Within r2SCAN+rVV10, a Nb(110) coating on MgTiO3(10−14) is found to have a spacing of 1.43 Å. a Ni(111) coating on corundum-structured Al2O3(0001) was studied in r2SCAN+rVV10, where its spacing equals 1.93 Å. Within r2SCAN+rVV10, a Cu3Au(111) coating on LaOCl(001) is found to have a spacing of 2.79 Å. Pt(001) on Y2Si2O7(110) (thortveitite structure) was studied in r2SCAN+rVV10, where its spacing equals 2.06 Å. a Pt(001) coating on TiSi(210) was studied in r2SCAN+rVV10, where its spacing equals 1.44 Å. Within r2SCAN+rVV10, an AgMg(110) coating on Al-ended LiAlO2(101) is found to have a spacing of 1.61 Å. an Ag(111) coating on SrO-ended SrTiO3(001) was studied in r2SCAN+rVV10, where its spacing equals 2.68 Å. Within r2SCAN+rVV10, Ni(001) on ZnO(11−20) (wurtzite structure) is found to have a spacing of 1.77 Å.